Calculated properties

Within r2SCAN+rVV10, ordered AlSb0.25As0.75 (space group No. 121) is found to have a ρ of 3.89 g cm⁻³ and a cohesive energy (E_coh) of 3.86 eV per atom.
Sc2RbCsO4 (space group No. 99) was studied in r2SCAN+rVV10, where its ρ equals 4.27 g cm⁻³, its formation energy with respect to competing phases equals 28 meV atom⁻¹ and its cohesive energy (E_coh) equals 5.64 eV per atom.
Within r2SCAN+rVV10, GeS (germanium monosulfide) (space group No. 148) is found to have a ρ of 3.63 g cm⁻³, a formation energy with respect to competing phases of 52 meV atom⁻¹ and a cohesive energy (E_coh) of 3.82 eV per atom. In the lab, GeS (Pnma) shows a cohesive energy of 715 kJ/mol (heats of formation). In the lab, GeS (amorphous) shows a density of 3.31 g/cm³.
Within r2SCAN+rVV10, Hf15Sc13N29 (space group No. 160) is found to have a ρ of 9.30 g cm⁻³, a formation energy with respect to competing phases of 31 meV atom⁻¹, a cohesive energy (E_coh) of 7.30 eV per atom and a D(EF) of 0.19 per eV per atom.
Within r²SCAN, Mo3Co2AsN (space group Fd-3m) is found to have a ρ of 9.73 g cm⁻³, a formation energy with respect to competing phases of 11 meV atom⁻¹, a cohesive energy (E_coh) of 5.10 eV per atom and a D(EF) of 0.46 per eV per atom.
V5Se8 (space group No. 2) was studied in GGA-PBEsol, where its ρ equals 6.35 g cm⁻³, its formation energy with respect to competing phases equals 10 meV atom⁻¹ and its D(EF) equals 0.55 per eV per atom.
Within r²SCAN, Al3MoZr2 (space group No. 166) is found to have a ρ of 5.56 g cm⁻³, a formation energy with respect to competing phases of 22 meV atom⁻¹, a cohesive energy (E_coh) of 5.11 eV per atom and a D(EF) of 0.69 per eV per atom.
Within r2SCAN+U, VCuO3 (space group No. 33) is found to have a ρ of 5.43 g cm⁻³.
Tc2P (space group Pnma) was studied in r²SCAN, where its ρ equals 9.40 g cm⁻³, its formation energy with respect to competing phases equals 3 meV atom⁻¹, its cohesive energy (E_coh) equals 5.78 eV per atom and its D(EF) equals 0.54 per eV per atom.
Within r2SCAN+rVV10, Pb15MoS16 (space group I4/mmm) is found to have a ρ of 7.49 g cm⁻³, a formation energy with respect to competing phases of 70 meV atom⁻¹, a cohesive energy (E_coh) of 3.77 eV per atom and a D(EF) of 0.12 per eV per atom.
Pa3LiO8 (space group No. 139) was studied in r²SCAN, where its ρ equals 9.11 g cm⁻³ and its cohesive energy (E_coh) equals 7.32 eV per atom.
Bi2RuHf2Na (space group No. 123) was studied in r²SCAN, where its ρ equals 10.84 g cm⁻³, its formation energy with respect to competing phases equals 123 meV atom⁻¹, its cohesive energy (E_coh) equals 4.49 eV per atom and its D(EF) equals 0.51 per eV per atom.
Within r²SCAN, Hf2CaN3 (space group No. 164) is found to have a ρ of 9.75 g cm⁻³, a formation energy with respect to competing phases of -10 meV atom⁻¹, a cohesive energy (E_coh) of 6.72 eV per atom and a D(EF) of 0.17 per eV per atom.
BiOSe (space group I4/mmm) was studied in r²SCAN, where its ρ equals 8.14 g cm⁻³, its formation energy with respect to competing phases equals 39 meV atom⁻¹ and its cohesive energy (E_coh) equals 3.38 eV per atom.
YCa4Sb3 (space group No. 162) was studied in r²SCAN, where its ρ equals 4.20 g cm⁻³, its formation energy with respect to competing phases equals 63 meV atom⁻¹, its cohesive energy (E_coh) equals 3.62 eV per atom and its D(EF) equals 0.34 per eV per atom.
Cu13La (space group No. 226) was studied in r²SCAN, where its ρ equals 8.51 g cm⁻³, its formation energy with respect to competing phases equals -20 meV atom⁻¹, its cohesive energy (E_coh) equals 3.97 eV per atom and its D(EF) equals 0.31 per eV per atom.
Al9Ir9Ba2 (space group No. 129) was studied in r2SCAN+rVV10, where its ρ equals 10.65 g cm⁻³, its formation energy with respect to competing phases equals 21 meV atom⁻¹, its cohesive energy (E_coh) equals 6.22 eV per atom and its D(EF) equals 0.22 per eV per atom.
Pt7Sc (space group No. 65) was studied in r²SCAN, where its ρ equals 18.87 g cm⁻³, its formation energy with respect to competing phases equals 1 meV atom⁻¹, its cohesive energy (E_coh) equals 6.05 eV per atom and its D(EF) equals 0.91 per eV per atom.
B27-titanium monoboride was studied in r²SCAN, where its ρ equals 4.60 g cm⁻³, its cohesive energy (E_coh) equals 6.33 eV per atom and its D(EF) equals 0.454 per eV per atom. In experiments on it, the density is 4.5 g/cm³ and the cohesive energy is 279 kcal/mol (298 K).
HfTh2Sc15Ca6O32 (space group No. 6) was studied in r²SCAN, where its ρ equals 5.11 g cm⁻³, its formation energy with respect to competing phases equals 89 meV atom⁻¹ and its D(EF) equals 0.20 per eV per atom.
Ga4Zr10Sc2C7Br (space group No. 166) was studied in r²SCAN, where its ρ equals 6.12 g cm⁻³, its cohesive energy (E_coh) equals 6.39 eV per atom and its D(EF) equals 0.277 per eV per atom.
Sc9Sb3N8 (space group No. 164) was studied in r²SCAN, where its ρ equals 5.16 g cm⁻³, its formation energy with respect to competing phases equals 72 meV atom⁻¹, its cohesive energy (E_coh) equals 5.89 eV per atom and its D(EF) equals 0.13 per eV per atom.
Within r2SCAN+U, VO2 (vanadium dioxide) (space group No. 12) is found to have a ρ of 3.81 g cm⁻³ and a formation energy with respect to competing phases of 26 meV atom⁻¹. As measured, VO2 (P21/c) has a density of 4.65 g/cm³.
V6Sr10O25 (space group No. 174) was studied in r²SCAN, where its ρ equals 4.02 g cm⁻³, its formation energy with respect to competing phases equals 13 meV atom⁻¹ and its cohesive energy (E_coh) equals 5.96 eV per atom.
Al2Ru3Si (space group No. 65) was studied in r²SCAN, where its ρ equals 8.28 g cm⁻³, its formation energy with respect to competing phases equals -4 meV atom⁻¹, its cohesive energy (E_coh) equals 5.88 eV per atom and its D(EF) equals 0.58 per eV per atom.
Zr3Fe5Co3Al (space group R3m) was studied in r²SCAN, where its ρ equals 7.47 g cm⁻³, its formation energy with respect to competing phases equals 84 meV atom⁻¹, its cohesive energy (E_coh) equals 5.07 eV per atom and its D(EF) equals 0.68 per eV per atom.
MoNb4O13 (space group No. 25) was studied in r²SCAN, where its ρ equals 4.44 g cm⁻³, its formation energy with respect to competing phases equals 27 meV atom⁻¹ and its cohesive energy (E_coh) equals 6.48 eV per atom.
Within r2SCAN+rVV10, NaAgSiS3 (space group C2221) is found to have a ρ of 3.24 g cm⁻³, a formation energy with respect to competing phases of 30 meV atom⁻¹ and a cohesive energy (E_coh) of 3.86 eV per atom.
Within r²SCAN, Mo8CuNa15O32 (space group No. 166) is found to have a ρ of 3.81 g cm⁻³, a formation energy with respect to competing phases of 12 meV atom⁻¹ and a cohesive energy (E_coh) of 4.96 eV per atom.
Within r2SCAN+rVV10, Cs2Li6HfTe6 (space group R-3) is found to have a ρ of 4.09 g cm⁻³, a formation energy with respect to competing phases of 118 meV atom⁻¹ and a cohesive energy (E_coh) of 3.29 eV per atom.
Within r2SCAN+D4, AlCuP2Se6 (space group No. 146) is found to have a ρ of 4.49 g cm⁻³ and a formation energy with respect to competing phases of -15 meV atom⁻¹.
KC2Sb (space group Cmcm) was studied in r²SCAN, where its ρ equals 3.46 g cm⁻³, its formation energy with respect to competing phases equals 39 meV atom⁻¹, its cohesive energy (E_coh) equals 4.91 eV per atom and its D(EF) equals 0.17 per eV per atom.